Computed values

SrCa2Zn (space group P4/mmm)
functional: PET-OMat-S (machine-learned potential)
bulk modulus K: 19 GPa

FeIrSi2 (space group P4/mmm)
functional: BLYP
remark: doubtful: it includes the strain energy of another functional's geometry
enthalpy of formation: 0.03 eV/atom